Simulation summary

We ran LAK on r2SCAN geometries on a Ga atom (bonded to 5 O; 3.95 Å from the defect) at an O vacancy (charge +2; the missing O was bonded to 3 In and 1 Zn; nearest metals In at 2.2 Å, In at 2.4 Å, Zn at 2.5 Å, In at 2.5 Å and Zn at 3.1 Å) in non-crystalline InGaZnO4 (remark: such values missed their lab check; a learned potential made the glass) and found that its quadrupole coupling C_Q of ⁷¹Ga is -15.8 MHz.